C11H14N2O3Pt (P-1) | r2SCAN+rVV10 | mean N Bader volume: 11.2 Å3 | mean H Bader volume: 6.2 Å3 | mean Pt Bader volume: 22.2 Å3 | mean C Bader volume: 9.3 Å3 | mean O Bader volume: 16.6 Å3